Calculated properties

crystal, symmetry, system, method, remark, result
CH3C(O)2CHC(CH3)O* → acac* + O* on the Ir(100) surface, -, acac: acetylacetonate, optB88-vdW//rev-vdW-DF2, not checked against measurements, "reaction energy relative to isolated adsorbed species, without coadsorbate interactions -0.34 eV"
"gallium zinc oxide (amorphous, 1 Ga per 5 Zn)", -, "O atom (bonded to 4 Zn at 1.94 to 2.03 Å), defect-free, quenched sample 4", r²SCAN, such values missed their lab check; a learned potential made the glass, ¹⁷O QCC (C_Q) -2.57 MHz; asymmetry ηQ of the quadrupole coupling tensor 0.88
splitting of adsorbed CH into adsorbed carbon and adsorbed H on Al-terminated Ni2Al3(10-11), -, -, optB88-vdW//rev-vdW-DF2, not checked against measurements, "reaction energy relative to isolated adsorbed species, without coadsorbate interactions 0.50 eV"
β-Si3N4(0001) with surface densities of 6.0 nm⁻² for NH2 and 6.0 nm⁻² for NH, -, "band of the Si-N stretch of NH2 bonded to Si (mixed with the bend of NH bonded to two Si; motion of the slab's own bonds; 2 modes per cell) at the reacting site after the step N-HfCl3* + NH3 → N-HfCl2(NH2)* + HCl (earlier: HfCl4 binds at N-H and loses Cl as HCl), 1.5 nm² cell", GGA-PBEsol, the product may have lower forms, average length of the stretching bonds 1.745 Å
the gas-phase protolysis Ir(acac)(CO)2 + PH3 → Ir(PH2)(CO)2 + Hacac, -, "Hacac: acetylacetone (enol), acac: acetylacetonate", transition-state theory with Eckart tunneling on ωB97M-V//ωB97X-D3(BJ), "this method missed its lab check on rates; in ωB97M-V at 300 °C it's limited by the products' separation, so only an upper bound", log10(k∞/cm³ molecule⁻¹ s⁻¹) at 100 °C -27.7; log10(k∞/cm³ molecule⁻¹ s⁻¹) at 200 °C -23.2; log10(k∞/cm³ molecule⁻¹ s⁻¹) at 300 °C -20.4; log10(k∞/cm³ molecule⁻¹ s⁻¹) at 400 °C -18.5
low-cristobalite SiO2 (101) facet terminated by single silanols at 4.9/nm², -, "W atom (bonded to 2 O and 2 Cl, and to O of the surface) of intact adsorbed WO2Cl2, coverage 0.61 per nm²", HSE06 ΔSCF on r2SCAN+rVV10 geometries, "its lab check passed, but had no case like this; its calibration, in a metal, may not carry over; less sure for a transition metal in a compound", "EB(W 4f7/2) (adsorbate-free surface E_vac = 0, calibrated to one experimental line) 41.91 eV"
reaction H2O* + O* → 2 OH* on Ru/Si-terminated CsCl-type RuSi(110) precovered with 14.4 Si per nm², -, 0.97 nm² cell, optB88-vdW//rev-vdW-DF2, not checked against measurements; the surface itself rearranges; an adsorbed state may be short-lived, "reaction energy relative to isolated adsorbed species, without coadsorbate interactions -0.17 eV"
gas-phase ligand exchange Cu(dmap)2 + BCl3 → Cu(dmap)Cl + BCl2OCH(CH2N(CH3)2)(CH3), -, dmap: 1-dimethylamino-2-propoxide, r2SCAN-D4//ωB97X-D3(BJ), not checked against measurements, heat of reaction ΔH at 298 K -120.1 kJ mol⁻¹
"a single Nb adatom on bare WC(0001), ending in W", -, -, RPBE, the same calculation in r2SCAN+rVV10 missed its lab check on metal adatoms, atomic adsorption energy with respect to the isolated atom (negative means binding) -5.345 eV
t-phase Hf0.5Zr0.5O2 (P42/nmc) with 6.25% Ba (cation-site basis) and 3.12% compensating O vacancies (O-site basis), -, "clamped to the polar phase's (001) plane at 0% biaxial strain, in its own lowest orientation, one quasi-random Hf15Zr15Ba2O62 cell", r2SCAN+rVV10, "the tetragonal cell is distorted, and is tetragonal only on average", volume per cation site 34.16 Å3; average biaxial film stress σf (compressive negative) -0.9 GPa
zinc-blende boron nitride, -, "point defect Fe_B, charge 0, spin 5/2, about Td symmetry, nucleus: B with 4 N at 1.56 Å, 3.61 Å from the atom with the most spin, mean of 6 alike", PBEsol on HSE06 geometries, -, isotropic hyperfine parameter a for ¹¹B -0.01 MHz; ¹¹B anisotropic hyperfine constant b (A∥ = a + 2b) 0.51 MHz; ¹¹B quadrupolar coupling constant CQ -0.05 MHz; Voronoi spin population of the atom 0.000 electrons
gaseous SnCl3(acac), -, name: (acetylacetonato)trichlorotin, G0W0@ωB97X-D3(BJ)//ωB97X-D3(BJ), not checked against measurements, "vertical ionization energy from occupied level 26 (counted from the HOMO, degenerate levels as one) 24.6 eV; vertical ionization energy from occupied level 27 (counted from the HOMO, degenerate levels as one) 25.2 eV; vertical ionization energy from occupied level 28 (counted from the HOMO, degenerate levels as one) 25.7 eV; vertical ionization energy from occupied level 29 (counted from the HOMO, degenerate levels as one) 32.7 eV"
ferroelectric o-phase (Pca21) ZrO2 (001) layer between two grounded Ti-terminated TiN (111) contacts, -, "8 cation planes thick, rock-salt TiN strained to fit the film, abrupt single-domain model, polarization counted from cubic fluorite, with 1/2 H added for each outermost cation at its top interface, polarized toward the top interface, planes counted from the interface that the polarization points away from", r2SCAN+rVV10, not checked against measurements, "polar cation–anion offset (out of plane, cation plane no. 2) 0.25 Å; polar cation–anion offset (out of plane, cation plane no. 3) 0.27 Å; polar cation–anion offset (out of plane, cation plane no. 4) 0.27 Å; polar cation–anion offset (out of plane, cation plane no. 5) 0.27 Å; polar cation–anion offset (out of plane, cation plane no. 6) 0.27 Å; polar cation–anion offset (out of plane, cation plane no. 7) 0.19 Å"
amorphous SiBCN network in which 8% of the atoms are hydrogen (simulation cell Si28B24N54C8H10), -, "reaction B-N + HBr → B-Br + H-N of one molecule with one B-N bond, at one 1.44 Å bond picked as typical, with the attacked B bonded to 2 N and 1 C, and the leaving N to 2 B and 1 Si at angles of 98° and 129° to the bond", rev-vdW-DF2 on r2SCAN+rVV10 geometries, the same calculation in r2SCAN+rVV10 missed its lab check on reaction energies; the glass is a bond-switching model; this glass's gap and easiest reactions may be those of defects; the attacked bond doesn't fully break, "net reaction energy E_rxn (reference: molecule in vacuum and empty glass matrix, negative values favorable) 0.51 eV"
TiB2 (titanium diboride), No. 191, F at a vacancy trap on the Ti sublattice, r²SCAN, not checked against measurements, common logarithm of the vacancy content per matrix atom that puts half of the F in F–vacancy complexes at 100 °C -42.6; common logarithm of the vacancy content per matrix atom that puts half of the F in F–vacancy complexes at 400 °C -24.2; common logarithm of the vacancy content per matrix atom that puts half of the F in F–vacancy complexes at 800 °C -15.7
Mo3Al, No. 223, point defect Zn_Mo, PBEsol on r2SCAN geometries, not checked against measurements, solution energy of Zn relative to bulk Zn and bulk Mo 1.65 eV